Simulation summary

Formula	Space group	Method	Result
Rb₃Lu₂Sc₇Te₁₂	C2/m	r2SCAN+rVV10	calculated density 5.66 g/cc; signed distance to the hull of all other phases (positive above) 18 meV/atom; cohesive energy per atom 4.40 eV/atom; electronic density of states at the Fermi level N(EF) 0.34 per eV per atom
PbHg3In2Te8	P-4	r2SCAN+rVV10	shear modulus 13 GPa; modulus of elasticity in tension 35 GPa
CdZnSeS	R3m	r²SCAN	shear modulus 22 GPa; modulus of elasticity in tension 59 GPa
LiCa₂ZnN	P4/mmm	r²SCAN	site magnetic moment (max.) 0.16 μ_B; net magnetization 0.00 T; Fermi-level spin polarization magnitude 0.00 %; magnetic energy difference ΔE = E_other − EFM (lowest-energy other order) -25 meV per magnetic atom